Calculated properties

| crystal | space group | functional | result |
|---|---|---|---|
| KTl$_{2}$CuCl$_{5}$ | Ibam, #72 | r2SCAN+rVV10 | mean atomic volume 26.7 Å3/atom |
| Au$_{4}$Zn | I4/m, #87 | r2SCAN meta-GGA | ρλ along the worst axis 9.25 ×10⁻¹⁶ Ω m² |
| CrSiSe$_{3}$ | R-3, #148 | r2SCAN+rVV10 | electron effective mass for density of states calculations 3.9 m0; effective DOS N$_{c}$ (T = 300 K) 1.9e+20 cm⁻³; energy separation to the next conduction band of the same spin 0.24 eV; hole effective mass m$_{p}$* 0.76 m0; hole DOS effective mass 2.4 m0; N$_{v}$ at 300 K 9.3e+19 cm⁻³ |
| Sc$_{2}$Pd$_{2}$Au | P4/mbm, #127 | r2SCAN meta-GGA | optical absorption per unit volume of a small spherical particle in water between 400 and 700 nm 19 μm²/μm³; optical absorption per unit volume of a small spherical particle in water between 700 and 1350 nm 7.1 μm²/μm³ |
| RuHfCa₂O₆ | #14 | r2SCAN meta-GGA | average Bader volume per Ca atom 11.5 Å³; average Bader volume per Hf atom 9.8 Å³; average Bader volume per Ru atom 10.6 Å³; average Bader volume per O atom 12.8 Å³ |
| Y$_{2}$NiZn$_{2}$ | C2/m, #12 | r2SCAN meta-GGA | V$_{zz}$(Ni) -3.17 ×10²¹ V/m²; asymmetry parameter η of the Ni EFG tensor 0.20; magnitude of the Ni quadrupole coupling constant 12.4 MHz; highest-frequency Ni NQR line 6.26 MHz |
| La$_{5}$Ga$_{4}$ | C2/m, #12 | r2SCAN meta-GGA | average Bader volume per La atom 27.5 Å³; average Bader volume per Ga atom 30.0 Å³ |
| K$_{3}$CuCl$_{5}$ | I422, #97 | r2SCAN+U+rVV10 | magnetic Curie temperature 0.66 K; T$_{MF}$ 1.0 K; Θ$_{CW}$ 1.0 K; magnon energy bandwidth 1.2 meV; spin-wave stiffness coefficient 2.9 meV Å²; exchange stiffness A 0.00 pJ/m |